First-principles data

HSE06 predicts that an N atom (bonded to 1 Si at 1.94 Å and 3 Ga at 1.98 to 2.12 Å; 1.9 Å from the defect's centre; 0.6 Å into the GaN from the interface at the N face (000-1) of GaN) at a Si dangling bond (backed by three N) (charge +1; 0.6 Å into the amorphous Si3N4 from the interface at the N face (000-1) of GaN) in a stack of Si3N4/GaN structure with polar interfaces (remark: one small model of the interface) has an intrinsic-atomic-orbital (IAO) charge of N (ground state) of -0.89 e.